Task: estimate the PET-MAD-S 1.6 (machine-learned potential) result for RbNaLi2O2 (Pmn21) (-1.2% uniaxial strain along [001]).
Answer: volume 15.4 Å³/atom

Task: estimate the DFT (PBEsol) result for vanadium tin germanide (V<sub>6</sub>SnGe) (P-6m2, #187).
Answer: volume 14.1 Å³/atom

Q: What does DFT (PBEsol) give for FeCo3 (Pmmm)?
A: The volume is 10.6 Å³/atom.

Q: What does r2SCAN meta-GGA give for niobium zirconium oxide (Nb<sub>3</sub>ZrO<sub>8</sub>) (Cmmm, #65) (biaxially strained by +2.4% in the (010) plane)?
A: The volume is 10.8 Å³/atom.